DFT results

We ran r2SCAN on substitutional Mo on the Ni site at the NiSi$_{2}$(111)/Si(111) interface, type B orientation (areal density 1.95 × 10¹⁴ cm⁻²) (remark: another sort of site lies lower; a nearly equal site gives another shift; a lone dopant may differ; an idealized interface; this method failed its lab check) and found that its impurity segregation energy (interface minus bulk NiSi$_{2}$) is 0.54 eV and its change in electron barrier height upon doping is -0.49 eV.
We ran HSE06 on TiGe$_{2}$(010)/Ge(001) interface with B substituted for Ge (areal density 1.24 × 10¹⁴ cm⁻²) (remark: another sort of site lies lower; the contact is strongly strained; an idealized interface; the same calculation in r2SCAN failed its lab check) and found that its interface segregation energy E$_{seg}$ with respect to bulk Ge is -1.00 eV, its impurity segregation energy (interface minus bulk TiGe$_{2}$) is -1.89 eV and its partition energy ΔE$_{part}$ (TiGe$_{2}$ − Ge) is 0.89 eV.
We ran r2SCAN on NiSi(010)/Si(001) interface with B substituted for Si (areal density 0.84 × 10¹⁴ cm⁻²) (remark: an idealized interface; this method failed its lab check) and found that its interface segregation energy E$_{seg}$ with respect to bulk Si is -1.07 eV, its impurity segregation energy (interface minus bulk NiSi) is -1.47 eV and its change in electron barrier height upon doping is 0.05 eV.
We ran HSE06 on Mg in place of Ga at the interface of Al(001) on GaAs(001), ending in As (1.56×10¹⁴ per cm²) (remark: the reference site may not be converged; an idealized interface; the same calculation in r2SCAN failed its lab check on Si and Ge) and found that its impurity segregation energy (interface minus bulk GaAs) is -0.62 eV.